| formula | space group | system | method | volume [Å³ per atom] |
|---|---|---|---|---|
| Sr2ZrTiO6 | P4/mmm | at 5 GPa | PET-OMat-S (machine-learned potential) | 13.0 |
| ordered Sn0.5Si0.5O2 | I-4, No. 82 | - | PET-MAD-S 1.6 (machine-learned potential) | 18.1 |
| ordered InCaAs0.5Sb0.5 | P4mm, No. 99 | - | GGA-PBE | 29.8 |
| TiPtSe4 | P-3m1, No. 164 | - | rev-vdW-DF2 | 21.5 |
| Mg4Zn3O7 | R3m, No. 160 | - | GGA-PBEsol | 9.5 |
| BaSrTi2O6 | Cm | - | WC | 12.3 |
| ordered AlP0.25As0.5Sb0.25 | Amm2, No. 38 | - | SevenNet-l3i5+D3(BJ) (machine-learned potential) | 23.7 |
| AgAl5S8 | F-43m, No. 216 | at a pressure of 3 GPa | PBE+D3(BJ) | 17.6 |